First-principles data

With r²SCAN, we obtain for ZrNiGe in P-62m a V/N of 15.6 Å^3/atom.
Calculations on Sn3C in R-3m with PBEsol yield a ρ(300 K) of 23.5 micro-ohm cm.
With r²SCAN, we obtain for ZrVCN in #160 a theoretical energy band gap of 0.00 eV.
With HSE06, we obtain for intermetallic LaHf$_2$Zn$_3$In$_6$ in #12 a density of electronic states g(E) within roughly 0.4 eV on either side of the Fermi level of 0.287 states/eV per atom and a maximum zone-centre phonon frequency ω$_{max}$ of the modelled cell of 205.2 cm-1.
With HSE06, we obtain for ordered AgSn$_{0.5}$Ge$_{0.5}$Br$_3$ in #146 (-4.5% strain applied along the [0001] axis) a lowest zone-centre optic mode frequency (negative when imaginary) of 25.30 cm-1.
Calculations on CaGa3 in Pm-3m with mTASK yield a density of electronic states g(E) within roughly 0.2 eV on either side of the Fermi level of 0.317 states/eV per atom and an average Fermi velocity of 11.72 10⁵ m/s.
Calculations on WGe$_2$ (tungsten germanide) in #139 ((001)-plane biaxial strain: +2%) with r²SCAN yield a density of electronic states g(E) within roughly 0.2 eV on either side of the Fermi level of 0.186 states/eV per atom, an average Fermi velocity of 4.369 10⁵ m/s, an E(ε) − E(0) of 15.27 meV per atom and a mean in-plane stress σ$_∥$ (positive = tensile) of 7.887 GPa.
With r²SCAN, we obtain for Ga4In2As5Sb in P3m1 (remark: without LO-TO splitting) a highest-frequency Γ mode without LO–TO splitting of 262 cm-1.
With PET-OMAD-S (machine-learned potential), we obtain for intermetallic Zr$_2$NbMo$_3$ in #166 a C44 of 34.04 GPa, a Poisson's ratio (Voigt–Reuss–Hill average) of 0.392, a v$_L$ (polycrystal) of 5.024 km s⁻¹, a v$_t$ (polycrystal) of 2.114 km s⁻¹ and a Debye temperature Θ$_D$ from the average sound velocity of 270.5 K.
With r²SCAN+D3(BJ), we obtain for NaLi$_2$BiI$_6$ (sodium lithium bismuth iodide) in #146 ((0001)-plane biaxial strain: +3%) a theoretical energy band gap of 2.94 eV.
With LDA, we obtain for VCu$_2$LiSe$_2$S$_2$ in #3 a V/N of 20.6 Å^3/atom.
With r²SCAN+D3(BJ), we obtain for ordered PdSe$_{0.75}$S$_{1.25}$ in #156 a density of electronic states g(E) within roughly 0.4 eV on either side of the Fermi level of 0.331 states/eV per atom, a maximum zone-centre phonon frequency ω$_{max}$ of the modelled cell of 319.0 cm-1 and an energy relative to the composition-weighted average of PdSe$_2$ and PdS$_2$ in their P$\bar{3}$m1 forms of 4.001 meV per atom.